According to PET-MAD-S 1.6 (machine-learned potential), the (100) surface plane of Ag5F4Br in I4/m, no. 87 (3.9 Å film) has a surface energy of 0.44 J/m2.